{"compound": "wurtzite InN", "space_group": "P63mc", "system": "Y on In's site, with the pure elements as reservoirs", "method": "rev-vdW-DF2 with HSE06 band edges", "remark": "an unsure finite-size correction; not checked against measurements", "formation energy ΔE_f with the Fermi level at the center of the bandgap [eV]": -3.09, "equilibrium charge state for a mid-gap Fermi level [e]": 0.00}
{"compound": "MgAl2O4 spinel", "space_group": "Fd-3m", "system": "Cr on Al's site, with the pure elements as reservoirs", "method": "r²SCAN with HSE06 band edges", "remark": "not checked against measurements", "formation energy ΔE_f with the Fermi level at the center of the bandgap [eV]": 2.16, "equilibrium charge state for a mid-gap Fermi level [e]": 0.00}